Calculated properties

gas-phase ion-pair formation e⁻ + InBr3(thf) → InBr3⁻ + THF⁺ + e⁻, thf: tetrahydrofuran | r2SCAN-D4//ωB97X-D3(BJ) (remark: not checked against measurements) | thermochemical threshold energy at 0 K: 7.47 eV
amorphous In-Ga-Zn-O (In:Ga:Zn = 2:1:1), O atom (neighbours In at 2.08 Å (which has 4 O), In at 2.20 Å (5 O), In at 2.22 Å (5 O), In at 2.23 Å (5 O); 2.3 Å from the defect) at an O vacancy (charge 0; the missing O was bonded to 3 In; nearest metals In at 1.7 Å, In at 1.9 Å, In at 2.3 Å, In at 3.1 Å and Ga at 3.3 Å) | HSE06 ΔSCF on r2SCAN geometries (remark: not checked against measurements; a learned potential made the glass) | core-level O 1s binding-energy shift (relative to its element's mean in the defect-free film): -0.09 eV
*CH3C(C)CH2 → *CH3C(C)CH + *H on the Al/Ni-terminated NiAl(110) facet | r2SCAN+rVV10//rev-vdW-DF2 (remark: the same calculation in rev-vdW-DF2 missed its lab check) | activation barrier from the adsorbed reactant: 1.08 eV
low-density amorphous structure of InGaZnO4 at 5.24 grams per cubic centimetre, Ga atom (neighbours O at 1.80, 1.83, 1.87 and 1.87 Å; nearest metal Zn at 2.84 Å), pristine, quenched model 3 | r2SCAN ΔSCF (remark: not checked against measurements; a learned potential made the glass) | core-level Ga 2p binding-energy shift (relative to its element's mean in the defect-free film): -0.10 eV
ruthenium aluminide (RuAl) (Pm-3m), Hf(Al) center | r2SCAN | relaxation volume (216-site supercell): 8.0 Å³ | distance from the defect atom to the nearest Ru atom: 2.66 Å | Bader charge of the Hf defect atom: 1.61 e
gaseous La(SiH3)Cl2, name: dichloro(silyl)lanthanum | ωB97X-D3(BJ) | Hirshfeld charge on the La atom: 0.91 e | Hirshfeld charge on the silyl ligand: -0.28 e | Hirshfeld charge on each Cl atom: -0.32 e
Rh(acac)3* → Rh(acac)2* + acac* on H-precovered Rh(111) (5.1 H/nm²), 1.57 nm² cell, acac: acetylacetonate | harmonic transition-state theory on optB88-vdW//rev-vdW-DF2 (remark: the same calculation in rev-vdW-DF2 missed its lab check on clean surfaces' barriers; any barrier to entering the layer is left out; DFT didn't follow the whole path; may be too fast, as any rise to the separated fragments isn't counted) | log10 of the reaction probability per collision from the gas (300 °C, if the layer doesn't block it): 0.0
AlN(0001) with 0.75 ML NH2 and 0.25 ML NH3 on the surface Al atoms, after the reaction N-H* + MoOCl4 → N-MoOCl3* + HCl, reaction MoOCl3* + H2 → MoHOCl2* + HCl, in-plane cell area 1.00 nm², pressure of the gas 10 Pa | transition-state theory on HSE06-D3(BJ)//r2SCAN+rVV10 (remark: not checked against measurements; the polar slab has an unscreened field; the precursor's own reaction is doubtful; the reference surface relaxed to a lower form) | log10 of the net rate per site in s⁻¹, ignoring competing reactions (150 °C): -9.2 | log10 of the net rate per site in s⁻¹, ignoring competing reactions (250 °C): -6.5 | log10 of the net rate per site in s⁻¹, ignoring competing reactions (350 °C): -4.8 | log10 of the net rate per site in s⁻¹, ignoring competing reactions (450 °C): -3.7
Mo(H2O)(NH)* → Mo(NH)* + H2O* on the Mo/N-terminated β-Mo2N(001) surface | rev-vdW-DF2 | Mo-O distance in the transition state (breaking bond): 2.78 Å | magnitude of the transition state's imaginary frequency (rigid slab): 128 cm-1 | net Bader charge on the adsorbate in the transition state: -0.32 e | zero-point correction to the forward barrier: -0.03 eV
gaseous BaI2⁻, doublet, anion of: barium diiodide | ωB97X-D3(BJ) | harmonic wavenumber (mode 1 of 3 in ascending order): 29 cm-1 | harmonic wavenumber (mode 2 of 3 in ascending order): 130 cm-1 | harmonic wavenumber (mode 3 of 3 in ascending order): 154 cm-1
gas-phase reaction TiCp(NMe2)3 + HF → TiF(NMe2)3 + CpH | PBE0-D3(BJ) | magnitude of the transition state's imaginary frequency: 800 cm-1 | F-H distance in the transition state (breaking bond): 1.169 Å | Ti-C distance in the transition state (breaking bond): 3.548 Å | C-H distance in the transition state (forming bond): 1.394 Å | Ti-F distance in the transition state (forming bond): 2.041 Å
2×1-reconstructed clean Si(001), reaction Sb (adatom) + Si (top layer) → Sb (top layer) + Si (adatom) (an adatom's exchange into the top layer), slab model with a 2.36 nm² lateral cell | r2SCAN+rVV10 (remark: a bare dimer is flat rather than buckled in some state; its electronic state is in doubt; other bonds change too) | zero-point correction to the activation barrier: -0.04 eV
W (110), bare, reaction CoCp(CO)2 → Co(C5H5)(CO)* + CO* (CoCp(CO)2 = dicarbonyl(cyclopentadienyl)cobalt), in-plane cell area 1.13 nm², pressure of the gas 10 Pa | transition-state theory on optB88-vdW//r2SCAN+rVV10 (remark: r2SCAN+rVV10 missed its lab check on sticking probabilities; an upper limit; no saddle was found) | log10 of the reaction probability per collision (250 °C): 0.0
gas-phase dissociation SiMe2(OSiMe3)2⁺ → (CH3)2SiOSi(CH3)2OSi(CH3)3⁺ + CH3, parent molecule: octamethyltrisiloxane | ωB97M-V//ωB97X-D3(BJ) (remark: not checked against measurements) | dissociation energy at 0 K: 0.59 eV
monoclinic P21/c Hf0.5Zr0.5O2 with 6.25% cation-site Yb doping and 1.56% of O sites vacant for charge compensation, fully relaxed, single Hf15Zr15Yb2O63 SQS | r2SCAN+rVV10 | effective coordination number of O: 3.4 | mean bond length of O: 2.137 Å
OH-terminated α-cristobalite SiO2(101) bearing 4.9 single Si–OH groups per square nanometer, O atom (in C13H17HfO; bonded to C and Hf; accepting 2 H bonds from O) of the adsorbed product of the step O-H* + Hf(MeCp)2Me(OMe) → O-Hf(MeCp)2(OMe)* + CH4, areal coverage of 0.61 per square nanometer | PBEsol ΔSCF on r2SCAN+rVV10 geometries (remark: not checked against measurements; the product may have lower forms) | core-level O 1s binding-energy shift (relative to O bonded to C and Hf in gaseous Hf(MeCp)2Me(OMe)): 0.62 eV
amorphous In-Ga-Zn-O (In:Ga:Zn = 3:2:1), Ga atom (bonded to 4 O; 3.38 Å from the defect) at interstitial H (charge +1; as a hydroxyl; nearest metals Ga at 2.4 Å, Ga at 2.7 Å, In at 2.8 Å, Ga at 3.1 Å and Ga at 3.4 Å) | r2SCAN (remark: such values missed their lab check; a learned potential made the glass) | quadrupole coupling C_Q of ⁷¹Ga: 14.5 MHz | field-gradient asymmetry η: 0.65
gas-phase dissociative electron attachment e⁻ + Zn(OH)(dmap) → Zn(OH) + dmap⁻, dmap: 1-dimethylamino-2-propoxo | PBE0-D3(BJ)//ωB97X-D3(BJ) (remark: not checked against measurements) | thermochemical threshold energy at 0 K: 2.35 eV
NiCp2 adsorbed on hydroxylated monoclinic HfO2(-111), with 2.3 terminal OH and 2.3 bridging OH per nm², intact molecule, surface coverage 0.76 nm^-2 | r2SCAN+rVV10 | deformation energy of the surface: 0.16 eV | deformation energy of the adsorbate: 0.03 eV | interaction energy of the deformed adsorbate and surface: -1.11 eV | nonlocal dispersion term of the adsorption energy: -0.48 eV
lone iridium adatom at an A step on Ir(111) whose edge has ruthenium in every second site | transition-state theory on RPBE with PBEsol's prefactor (remark: the same calculation in r2SCAN+rVV10 missed its lab check on barriers; the added element's arrangement is assumed; the prefactor is assumed, and may be tenfold off) | rate per path of descending the step by exchange (25 °C): 6.5e+06 s⁻¹ | rate per path of descending the step by exchange (100 °C): 8.9e+07 s⁻¹ | rate per path of descending the step by exchange (250 °C): 1.8e+09 s⁻¹ | rate per path of descending the step by exchange (400 °C): 9.2e+09 s⁻¹
decomposition of HCOOH* to COOH* + H* over Mo(110) in the presence of coadsorbed cyclopentadienyl (Cp) at 2.3 nm⁻², slab area 1.75 × 10⁻¹⁴ cm² per cell | harmonic transition-state theory on r2SCAN+rVV10//rev-vdW-DF2 (remark: the same calculation in rev-vdW-DF2 missed its lab check on clean surfaces' barriers; any barrier to entering the layer is left out) | log10 of the reaction probability per collision from the gas (300 °C, if the layer doesn't block it): 0.0
dissociative electron attachment to gas-phase InHCl2 yielding InCl2⁻ + H | PBE0-D3(BJ)//ωB97X-D3(BJ) (remark: not checked against measurements) | thermochemical threshold energy at 0 K: -0.50 eV
(CH3)3CN/Al3Ta(110) adlayer system with Al termination, slab area 1.4 × 10⁻¹⁴ cm² per cell | rev-vdW-DF2 | work function (0.7 per nm²): 3.72 eV | mean Bader charge per adsorbate (0.7 per nm²): -1.56 e | work function (1.4 per nm²): 3.47 eV | mean Bader charge per adsorbate (1.4 per nm²): -1.56 e | work function (2.2 per nm²): 3.23 eV | mean Bader charge per adsorbate (2.2 per nm²): -1.56 e
wurtzite-type Al0.67Sc0.33N substituted with calcium on 12.5% of the cation sites and compensating nitrogen vacancies on 4.17% of the nitrogen sites, stress-free, single Al26Sc16Ca6N46 special quasirandom structure, lowest-barrier path found without constraints for polarization reversal in 48 formula units | r2SCAN+rVV10 | volume per cation site (at the transition state): 23.58 Å³ | c/a ratio (at the transition state): 1.296 | calculated band gap (at the transition state): 1.7 eV